A C atom (bonded to 3 H and O) of intact adsorbed SiMe3(OMe) on Mo(110), with half a layer of O in threefold hollows (2×1) (coverage 0.89 per nm²) was studied in PBEsol ΔSCF on r2SCAN+rVV10 geometries (remark: its lab check passed, but had no case like this; at best metastable, as a reacted form is lower), where its core-level C 1s binding energy (from the Fermi level, calibrated to one measured line) equals 286.04 eV. Within HSE06 ΔSCF on r2SCAN+rVV10 geometries, a C atom (in C3H7Cl2Si; bonded to 2 H and 2 C) of reacted Si(nPr)Cl3 (split into C3H7Cl2Si (on O) and Cl (on Si)) on dehydrated amorphous SiO2 surface exposing strained silicon atoms and bearing 1.4 free OH groups per square nanometer (coverage 0.69 × 10¹⁴ cm⁻²) (remark: its lab check passed, but had no case like this; one small patch, and a learned potential made the glass; the surface is metastable, as it has a lower form; other products may be lower) is found to have a core-level C 1s binding energy (from the vacuum level of the adsorbate-free surface, calibrated to one measured line) of 290.67 eV. A C atom (bonded to 3 H and C; one of 2 alike) of intact adsorbed acetylacetone (enol) on bare Ge(100) in the p(2×2) buckled-dimer reconstruction (coverage 0.78 × 10¹⁴ cm⁻²) was studied in r2SCAN ΔSCF on r2SCAN+rVV10 geometries, where its core-level C 1s binding energy (from the vacuum level of the adsorbate-free surface, calibrated to one measured line) equals 289.50 eV. A C atom (in C6H10; bonded to 3 H and C; one of 2 alike) of reacted 3-hexyne (inserted into a surface Si-Si bond) on Si(100)-(2×1) with one OH and one H coadsorbed on each dimer in a non-alternating arrangement along the row (coverage 0.85 × 10¹⁴ cm⁻²) was studied in HSE06 ΔSCF on r2SCAN+rVV10 geometries (remark: other products may be lower), where its core-level C 1s binding energy (from the vacuum level of the adsorbate-free surface, calibrated to one measured line) equals 289.43 eV. A C atom (in C2H5; bonded to 3 H and C) of reacted AlEt3 (split into C4H10Al (on Ir and O) and C2H5 (on O)) on Ir(111) with one fcc-bound O atom per four top-layer Ir atoms (2×2 periodicity) (coverage 0.98 × 10¹⁴ cm⁻²) was studied in RPBE ΔSCF on r2SCAN+rVV10 geometries (remark: its lab check passed, but had no case like this; other products may be lower), where its core-level C 1s binding energy (from the Fermi level, calibrated to one measured line) equals 284.13 eV. A C atom (bonded to 3 H and C) of intact adsorbed BuNH2 on amorphous Si3N4 bearing 4.3 NH2 groups and 4.3 NH groups per square nanometer (coverage 0.86 × 10¹⁴ cm⁻²) was studied in PBEsol ΔSCF on r2SCAN+rVV10 geometries (remark: its lab check passed, but had no case like this; one small patch, and a learned potential made the glass; the surface is metastable, as it has a lower form; a bond of the surface opens), where its core-level C 1s binding energy (from the vacuum level of the adsorbate-free surface, calibrated to one measured line) equals 290.05 eV. A C atom (bonded to 2 O, and to O and Hf of the surface) of intact adsorbed CO2 on bare monoclinic HfO2(-111) (coverage 0.76 per nm²) was studied in r2SCAN ΔSCF on r2SCAN+rVV10 geometries (remark: its lab check passed, but had no case like this; less sure, as electrons probably drifted into a level that the hole pulls down), where its core-level C 1s binding energy (from the vacuum level of the adsorbate-free surface, calibrated to one measured line) equals 294.81 eV. A C atom (bonded to H and 2 C; one of 4 alike) of intact adsorbed MgCp2 on bare RuAl(110) (coverage 1.00 per nm²) was studied in r2SCAN ΔSCF on r2SCAN+rVV10 geometries (remark: its lab check passed, but had no case like this; partly dissociated, with a bond stretched by over 18%; at best metastable, as a reacted form is lower), where its core-level C 1s binding energy (from the Fermi level, calibrated to one measured line) equals 283.89 eV. Within r2SCAN ΔSCF on r2SCAN+rVV10 geometries, a C atom (in C3H7ClSi; bonded to 2 H and 2 C) of reacted Si(nPr)Cl3 (split into C3H7ClSi (on O and Ru) and 2 × Cl (on Ru)) on Ru(0001), with a quarter layer of O in hcp hollows (2×2) (coverage 0.99 per nm²) (remark: its lab check passed, but had no case like this; other products may be lower) is found to have a core-level C 1s binding energy (from the Fermi level, calibrated to one measured line) of 284.33 eV. A C atom (in C8H13Pt; bonded to 3 H and Pt; C-Pt 2.07 Å) of reacted Pt(MeCp)Me3 (split into C8H13Pt (on Si) and CH3 (on Si)) on clean NiSi(010) (Pnma setting, b the shortest axis) (coverage 0.89 × 10¹⁴ cm⁻²) was studied in RPBE ΔSCF on r2SCAN+rVV10 geometries (remark: its lab check passed, but had no case like this; the thin slab distorts; the surface is metastable, as it has a lower form; other products may be lower), where its core-level C 1s binding energy (from the Fermi level, calibrated to one measured line) equals 283.99 eV. Within HSE06 ΔSCF on r2SCAN+rVV10 geometries, a surface C atom (bonded to 4 C; 0.8 Å below the surface's top heavy atom; one of 16 alike) of diamond(100)-(2×1), with one H on each dimer atom is found to have a core-level C 1s binding energy (from the vacuum level, calibrated to one measured line) of 288.38 eV and a core-level C 1s binding-energy shift (relative to the substrate's own line) of 0.05 eV. A C atom (bonded to H and 2 C; one of 5 alike) of intact adsorbed aniline on clean TiN(100) (coverage 0.86 × 10¹⁴ cm⁻²) was studied in PBEsol ΔSCF on r2SCAN+rVV10 geometries (remark: its lab check passed, but had no case like this), where its core-level C 1s binding energy (from the Fermi level, calibrated to one measured line) equals 285.17 eV. Within RPBE ΔSCF on r2SCAN+rVV10 geometries, a C atom (in CH3; bonded to 3 H, and to Al of the surface) of reacted InMe3 (split into C2H6In (on Al) and CH3 (on Al)) on bare Al(111) (coverage 0.91 per nm²) (remark: its lab check passed, but had no case like this; other products may be lower) is found to have a core-level C 1s binding energy (from the Fermi level, calibrated to one measured line) of 283.18 eV. Within HSE06 ΔSCF on r2SCAN+rVV10 geometries, a C atom (in C4H12NSi; bonded to 3 H and Si; C-Si 1.86 Å) of the adsorbed product of the step SiMe2(NMe2)2 → SiMe2(NMe2)* + NMe2* on bare α-Al2O3(0001) (coverage 0.73 per nm²) (remark: its lab check passed, but had no case like this; the product may have lower forms) is found to have a core-level C 1s binding energy (from the vacuum level of the adsorbate-free surface, calibrated to one measured line) of 289.09 eV. A C atom (bonded to 3 H and O) of intact adsorbed MeOH on bare amorphous InGaZnO4 (coverage 0.86 per nm²) was studied in r2SCAN ΔSCF on r2SCAN+rVV10 geometries (remark: its lab check passed, but had no case like this; one small patch, and a learned potential made the glass), where its core-level C 1s binding energy (from the vacuum level of the adsorbate-free surface, calibrated to one measured line) equals 292.70 eV. Within r2SCAN ΔSCF on r2SCAN+rVV10 geometries, a C atom (bonded to 3 H and N; one of 8 alike) of intact adsorbed Ti(NMe2)4 on bare MgO(100) (coverage 0.71 per nm²) (remark: its lab check passed, but had no case like this) is found to have a core-level C 1s binding energy (from the vacuum level of the adsorbate-free surface, calibrated to one measured line) of 290.12 eV. A C atom (bonded to H and 2 O) of intact adsorbed HCOOH on bare CoSi2(111), ending in a Si-Co-Si trilayer (coverage 0.91 per nm²) was studied in RPBE ΔSCF on r2SCAN+rVV10 geometries (remark: its lab check passed, but had no case like this; at best metastable, as a reacted form is lower), where its core-level C 1s binding energy (from the Fermi level, calibrated to one measured line) equals 287.25 eV. A C atom (bonded to 3 H and C; one of 2 alike) of gaseous propane (C3H8) (free molecule) was studied in PBEsol ΔSCF on r2SCAN+rVV10 geometries, where its core-level C 1s binding energy (from the vacuum level, calibrated to one measured line) equals 290.56 eV and its core-level C 1s binding-energy shift (relative to C bonded to 4 H in gaseous CH4) equals -0.28 eV. A C atom (bonded to 2 H, O and C; one of 5 alike) of gaseous pentaethoxotantalum (Ta(OEt)5) (free molecule) was studied in RPBE ΔSCF on r2SCAN+rVV10 geometries (remark: its lab check passed, but lacked some of these elements), where its core-level C 1s binding energy (from the vacuum level, calibrated to one measured line) equals 291.55 eV and its core-level C 1s binding-energy shift (relative to C bonded to 4 H in gaseous CH4) equals 0.71 eV. A C atom (bonded to H and 2 N, and to 2 W of the surface) of intact adsorbed 1,2,4-triazole on uncovered (110) face of tungsten (coverage 0.88 × 10¹⁴ cm⁻²) was studied in RPBE ΔSCF on r2SCAN+rVV10 geometries (remark: its lab check passed, but had no case like this), where its core-level C 1s binding energy (from the Fermi level, calibrated to one measured line) equals 285.97 eV. A C atom (in C2F3O2; bonded to 2 O and C) of the adsorbed product of the step OH* + CF3COOH → O2CCF3* + H2O on hydroxylated anatase TiO2(001), with 4.7 terminal OH per nm² (coverage 0.78 per nm²) was studied in HSE06 ΔSCF on r2SCAN+rVV10 geometries (remark: its lab check passed, but had no case like this; the real surface's full reconstruction is left out; the product may have lower forms; less sure, as electrons probably drifted into a level that the hole pulls down), where its core-level C 1s binding energy (from the vacuum level of the adsorbate-free surface, calibrated to one measured line) equals 294.89 eV. A C atom (bonded to N and 2 C; 3.8 Å above the adsorbate-free surface's top heavy atom) of intact adsorbed benzotriazole on clean NiAl(110) (coverage 1.08 × 10¹⁴ cm⁻²) was studied in r2SCAN ΔSCF on r2SCAN+rVV10 geometries (remark: its lab check passed, but had no case like this), where its core-level C 1s binding energy (from the Fermi level, calibrated to one measured line) equals 286.38 eV. Within HSE06 ΔSCF on r2SCAN+rVV10 geometries, a C atom (bonded to 3 H and O; one of 4 alike) of gaseous tetramethoxozirconium (Zr(OMe)4) (free molecule) (remark: its lab check passed, but lacked some of these elements) is found to have a core-level C 1s binding energy (from the vacuum level, calibrated to one measured line) of 291.94 eV and a core-level C 1s binding-energy shift (relative to C bonded to 4 H in gaseous CH4) of 1.10 eV.